Simulation summary

Cu5V (space group Cmmm) | r²SCAN | average DOS within approximately ±0.2 eV of the Fermi level 0.516 states/eV per atom | spin polarization P close to the Fermi level 16.75 % | maximum spin magnetic moment on a single atom 2.085 μB
BaIn3Mg (space group I-4m2), uniaxial strain ∥ [100]: +1.5% | SCAN | average DOS within approximately ±0.2 eV of the Fermi level 0.325 states/eV per atom
FeZn6 (space group Fm-3m), ε_biax = +3% in the (111) plane | r²SCAN | average DOS within approximately ±0.2 eV of the Fermi level 0.361 states/eV per atom | spin polarization P close to the Fermi level -9.15 % | maximum spin magnetic moment on a single atom 2.317 μB | strain-induced change in total energy 14.11 meV/atom | average in-plane stress (σxx + σyy)/2 (tensile > 0) 4.533 GPa
Co2Ge3Ti3W (space group Amm2) | HLE17 | average DOS within approximately ±0.2 eV of the Fermi level 0.662 states/eV per atom
K2TcFCl5 (space group I4mm) | TASK | average DOS within approximately ±0.2 eV of the Fermi level 1.368 states/eV per atom
Ta2CrMo (space group P4/mmm) | r²SCAN | average DOS within approximately ±0.2 eV of the Fermi level 0.879 states/eV per atom | average vF 5.315 10⁵ m/s
InB3P4 (space group Cm) | rSCAN | average DOS within approximately ±0.2 eV of the Fermi level 0.194 states/eV per atom
FeGe2MnZr (space group I-4m2), +3% biaxial (110) strain at constant perpendicular cell length | r²SCAN | average DOS within approximately ±0.2 eV of the Fermi level 0.453 states/eV per atom | spin polarization P close to the Fermi level 0.47 % | maximum spin magnetic moment on a single atom 3.214 μB
As2GePb (space group P-4m2) | PBEsol+D3 | average DOS within approximately ±0.2 eV of the Fermi level 0.509 states/eV per atom | average vF 5.391 10⁵ m/s
Ge4Ni3Pt (space group Pm), uniaxial strain ∥ [010]: +4.5% | r²SCAN | average DOS within approximately ±0.2 eV of the Fermi level 0.332 states/eV per atom | strain-induced change in total energy 10.34 meV/atom | tension-positive uniaxial stress 5.076 GPa
AsO2Ti3 (space group P-3m1) | HSE | average DOS within approximately ±0.2 eV of the Fermi level 0.586 states/eV per atom
Bi-IV (space group Cmce), +4.5% uniaxial strain along [001] | optPBE-vdW (remark: doubtful) | average DOS within approximately ±0.2 eV of the Fermi level 0.605 states/eV per atom
C2Cr3MoNb (space group Cm), uniaxial strain ∥ [001]: +2% | GGA-PBEsol (remark: doubtful: the average over energy may be far from the value at the Fermi level itself, and can even change the other way) | average DOS within approximately ±0.2 eV of the Fermi level 0.676 states/eV per atom
AgAuBr5 (space group C2/m), ε_biax = -1.6% in the (100) plane | HSE06+D3(BJ) (remark: doubtful: the k-mesh, or the interpolation on it, may be too coarse) | average DOS within approximately ±0.2 eV of the Fermi level 0.064 states/eV per atom
MnRh (space group Pm-3m) | optB88-vdW | average DOS within approximately ±0.2 eV of the Fermi level 0.772 states/eV per atom | average vF 3.998 10⁵ m/s | spin polarization P close to the Fermi level 75.34 % | maximum spin magnetic moment on a single atom 3.371 μB; vs lab value: MnRh (tetragonal CuAu (L1_0) type, P4/mmm): ordered moment 2.3 μB (for Mn, 77 K, neutron diffraction)
ZrFeCo4 (space group F-43m) | r²SCAN | average DOS within approximately ±0.2 eV of the Fermi level 0.744 states/eV per atom | spin polarization P close to the Fermi level -44.79 % | maximum spin magnetic moment on a single atom 3.106 μB
Al4FeNiRu2 (space group P4mm) | LAK | average DOS within approximately ±0.2 eV of the Fermi level 0.450 states/eV per atom | spin polarization P close to the Fermi level -24.61 % | maximum spin magnetic moment on a single atom 2.378 μB
IrRu2Sc (space group P4/mmm) | v2-sregTM | average DOS within approximately ±0.2 eV of the Fermi level 1.128 states/eV per atom | average vF 4.078 10⁵ m/s
trizinc diantimonide (Zn3Sb2) (space group C2/m), ε_biax = +2.4% in the (010) plane | DFT-LDA (remark: doubtful: the average over energy may be far from the value at the Fermi level itself, and can even change the other way) | average DOS within approximately ±0.2 eV of the Fermi level 0.029 states/eV per atom
CoInRe (space group I4mm) | HSE | average DOS within approximately ±0.2 eV of the Fermi level 0.402 states/eV per atom | spin polarization P close to the Fermi level -16.15 % | maximum spin magnetic moment on a single atom 1.184 μB
A15 V3Pd (space group Pm-3n), +2.25% shear strain between [001] and [110] | HSE | average DOS within approximately ±0.2 eV of the Fermi level 1.125 states/eV per atom | strain-induced change in total energy 1.651 meV/atom | shear component of the stress tensor 1.745 GPa
vanadium digermanide (VGe2) (space group P6222), ε_biax = +1% in the (0001) plane | DFT-LDA (remark: doubtful: the average over energy may be far from the value at the Fermi level itself, and can even change the other way) | average DOS within approximately ±0.2 eV of the Fermi level 0.610 states/eV per atom
CrIr7 (space group Fm-3m), -1.5% biaxial strain in the (111) plane | r²SCAN | average DOS within approximately ±0.2 eV of the Fermi level 0.746 states/eV per atom | spin polarization P close to the Fermi level 19.65 % | maximum spin magnetic moment on a single atom 2.635 μB
CNb3Pb (space group Cmcm) | DFT-LDA | average DOS within approximately ±0.2 eV of the Fermi level 0.619 states/eV per atom
Ir3Co (space group I4/mmm), -1% uniaxial strain along [001] | r²SCAN | average DOS within approximately ±0.2 eV of the Fermi level 0.735 states/eV per atom | average vF 4.904 10⁵ m/s | spin polarization P close to the Fermi level -16.60 % | maximum spin magnetic moment on a single atom 2.063 μB
AgSn (space group Cmmm) | GGA-PBEsol (remark: doubtful) | average DOS within approximately ±0.2 eV of the Fermi level 0.419 states/eV per atom
AlCoRuTa (space group Pmmm) | AM05 | average DOS within approximately ±0.2 eV of the Fermi level 0.673 states/eV per atom | average vF 3.142 10⁵ m/s | spin polarization P close to the Fermi level 30.07 % | maximum spin magnetic moment on a single atom 0.498 μB
AuBi4CuIn2 (space group P3m1), ε_biax = -1% in the (0001) plane | r²SCAN | average DOS within approximately ±0.2 eV of the Fermi level 0.450 states/eV per atom | strain-induced change in total energy 1.167 meV/atom | average in-plane stress (σxx + σyy)/2 (tensile > 0) -0.650 GPa
Ti4PbSn (space group P-6m2) | vdW-DF3-opt1 | average DOS within approximately ±0.2 eV of the Fermi level 0.702 states/eV per atom
La4As2SbBi (space group P2/m), +1.2% uniaxial strain along [100] | r²SCAN | average DOS within approximately ±0.2 eV of the Fermi level 0.072 states/eV per atom | strain-induced change in total energy 1.078 meV/atom | tension-positive uniaxial stress 0.913 GPa
Ti2Rh2In (space group P4/mbm) | TASK | average DOS within approximately ±0.2 eV of the Fermi level 0.683 states/eV per atom
TaV2C2 (space group R-3m), +1.6% biaxial strain in the (11-20) plane, other dimensions held | BEEF-vdW | average DOS within approximately ±0.2 eV of the Fermi level 0.579 states/eV per atom